formula  symmetry  case  method  remark  result
trigonal ordered Mg0.25Cd0.5Zn0.25S  P3m1  uniaxial ε_[1-100] = +2%, ε_⊥ = 0  PET-OMat-S (machine-learned potential)  -  total energy per atom referenced to zero strain 2.396 meV/atom; uniaxial stress (tension positive) 1.587 GPa
rhombohedral MnCo  R-3m  uniaxial ε_[11-20] = +2%, ε_⊥ = 0  MEAM (force field)  -  total energy per atom referenced to zero strain 3.656 meV/atom; uniaxial stress (tension positive) 4.947 GPa
monoclinic LiSbS2  C2/c  (100) in-plane biaxial strain of +1%, no out-of-plane cell relaxation  PBEsol  -  total energy per atom referenced to zero strain 0.904 meV/atom; average in-plane stress (tensile positive) 0.850 GPa
tetragonal ordered KTa0.5Nb0.5O3  P4/mmm  +1% (001) biaxial strain  PBEsol  -  total energy per atom referenced to zero strain 3.397 meV/atom; average in-plane stress (tensile positive) 4.544 GPa
orthorhombic WGeO4  Pnna  (010) in-plane biaxial strain of +1%, no out-of-plane cell relaxation  r2SCAN  -  total energy per atom referenced to zero strain 1.305 meV/atom; average in-plane stress (tensile positive) 1.975 GPa
rhombohedral Ti3Ni4  R-3  +1.12% shear deformation between [11-20] and [1-100]  MEAM (force field)  -  total energy per atom referenced to zero strain 0.247 meV/atom; shear component of the stress tensor 0.563 GPa
orthorhombic BaSrSnTiO6  Pmmm  uniaxial ε_[001] = +1.5%, ε_⊥ = 0  PBEsol  -  total energy per atom referenced to zero strain 2.514 meV/atom; uniaxial stress (tension positive) 4.447 GPa
monoclinic ordered Hf0.25Zr0.75Se2  C2/m  +1.8% shear deformation between [100] and [010]  PET-OMat-S (machine-learned potential)  -  total energy per atom referenced to zero strain 1.637 meV/atom; shear component of the stress tensor 1.253 GPa
h-BN  P63/mmc  uniaxial ε_[11-20] = +2%, ε_⊥ = 0  rev-vdW-DF2  -  total energy per atom referenced to zero strain 9.400 meV/atom; uniaxial stress (tension positive) 16.61 GPa
tetragonal TiTaNbCo9  P4mm  +2.4% (001) biaxial strain  PBEsol  doubtful  total energy per atom referenced to zero strain 14.62 meV/atom
monoclinic Co6Pd  C2/m  -1% (100) biaxial strain  MEAM (force field)  -  total energy per atom referenced to zero strain 2.695 meV/atom; average in-plane stress (tensile positive) -3.671 GPa
monoclinic ordered GeS0.25Se0.5Te0.25  Pm  +2.25% (001) biaxial strain  rVV10  -  total energy per atom referenced to zero strain 5.876 meV/atom; average in-plane stress (tensile positive) 1.535 GPa
tetragonal SrCo2P2  I4/mmm  under uniaxial strain of +1.6% in the [001] direction  CHGNet 0.3.0 (machine-learned potential)  -  total energy per atom referenced to zero strain 0.504 meV/atom; uniaxial stress (tension positive) 0.475 GPa
monoclinic ordered Si0.5Ge0.5  Pm  uniaxial ε_[001] = -3%, ε_⊥ = 0  GFN1-xTB (tight binding)  -  total energy per atom referenced to zero strain 9.241 meV/atom; uniaxial stress (tension positive) -4.352 GPa
monoclinic Ni2Cu3  C2/m  (001) in-plane biaxial strain of +2.4%, no out-of-plane cell relaxation  PET-OMat-S (machine-learned potential)  -  total energy per atom referenced to zero strain 14.49 meV/atom; average in-plane stress (tensile positive) 8.082 GPa
trigonal ordered Sn0.5Ge0.25Si0.25  P3m1  under uniaxial strain of +1% in the [0001] direction  GFN1-xTB (tight binding)  -  total energy per atom referenced to zero strain 0.745 meV/atom; uniaxial stress (tension positive) 0.782 GPa
tetragonal ordered SnSe0.5Te0.5  P4/mmm  +1.5% (100) biaxial strain  PBEsol  -  total energy per atom referenced to zero strain 3.846 meV/atom; average in-plane stress (tensile positive) 1.411 GPa
orthorhombic ordered Ga0.75Al0.25As  Pmm2  +2% (100) biaxial strain  PBE  -  total energy per atom referenced to zero strain 8.015 meV/atom; average in-plane stress (tensile positive) 2.634 GPa
trigonal ordered Ba0.5Sr0.5PtAs  P-3m1  under uniaxial strain of -2% in the [11-20] direction  PET-OMAD-S (machine-learned potential)  -  total energy per atom referenced to zero strain 1.876 meV/atom; uniaxial stress (tension positive) -1.263 GPa
tetragonal ordered HgS0.5Se0.5  P-4m2  +0.5% (001) biaxial strain  Stillinger-Weber (force field)  -  total energy per atom referenced to zero strain 0.298 meV/atom; average in-plane stress (tensile positive) 0.353 GPa
Fe5Ni  Cmmm  -1% uniaxial strain along [100]  EAM (force field)  -  total energy per atom referenced to zero strain 0.441 meV/atom; uniaxial stress (tension positive) -1.183 GPa
Al3AsSb2  P3m1  +3% biaxial strain in the (11-20) plane  PBEsol  doubtful: it includes the strain energy of another functional's geometry  total energy per atom referenced to zero strain 31.04 meV/atom
hexagonal TaNb4VN6  P-6  under uniaxial strain of +1% in the [1-100] direction  CHGNet 0.3.0 (machine-learned potential)  -  total energy per atom referenced to zero strain -0.241 meV/atom; uniaxial stress (tension positive) 0.012 GPa
ZrSi3O8  Fmm2  +3% biaxial strain in the (100) plane, other dimensions held  PBEsol  -  total energy per atom referenced to zero strain 23.68 meV/atom; average in-plane stress (tensile positive) 6.147 GPa
tetragonal BiYO2Te  I4mm  uniaxial ε_[100] = +2.4%, ε_⊥ = 0  PET-OMat-S+D3(BJ) (machine-learned potential)  -  total energy per atom referenced to zero strain 8.475 meV/atom; uniaxial stress (tension positive) 4.850 GPa
MoTe2  -  sheet, +1.5% uniaxial strain in its plane, at right angles to a shortest lattice vector, other dimensions held  PBE  -  total energy per atom referenced to zero strain 2.190 meV/atom; σ_2D (uniaxial, tensile positive) 1.306 N/m
wurtzite CdS  -  +0.8% (0001) biaxial strain  Stillinger-Weber (force field)  -  total energy per atom referenced to zero strain 1.360 meV/atom; average in-plane stress (tensile positive) 1.082 GPa
trigonal Ga2AlSb3  P3m1  (0001) in-plane biaxial strain of +1.6%, no out-of-plane cell relaxation  PBE  -  total energy per atom referenced to zero strain 4.857 meV/atom; average in-plane stress (tensile positive) 1.663 GPa
rhombohedral HgIn  R-3m  (0001) in-plane biaxial strain of -2.25%, no out-of-plane cell relaxation  PET-OMAD-S (machine-learned potential)  -  total energy per atom referenced to zero strain 7.574 meV/atom; average in-plane stress (tensile positive) -2.210 GPa
LiCuAg6O4  C2  +2% biaxial strain in the (010) plane, other dimensions held  MACE-MPA-0+D3(BJ) (machine-learned potential)  doubtful  total energy per atom referenced to zero strain 6.746 meV/atom; average in-plane stress (tensile positive) 3.630 GPa
monoclinic Au3Ag5  Pm  under uniaxial strain of +1% in the [100] direction  EAM (force field)  -  total energy per atom referenced to zero strain 0.361 meV/atom; uniaxial stress (tension positive) 0.680 GPa
Cd2SnMgO4  Pmm2  -0.8% biaxial strain in the (001) plane  PBE  -  total energy per atom referenced to zero strain 0.632 meV/atom; average in-plane stress (tensile positive) -0.766 GPa